Simulation summary

According to DFT (PBE), MgZrO3 [Cm] has a volumetric mass density of 4.399 g/cm3, a mean NN distance of 2.034 Å, an a of 15.20 Å, a unit-cell edge length b of 3.229 Å, a c lattice constant of 7.784 Å and a conventional unit cell angle β of 104.1 degrees.
According to DFT (PBE), CdMn3Te4 [P-3m1] (+3% uniaxial strain along [11-20]) (remark: not the ground state) has an avg. transverse strain εT of -1.086 %.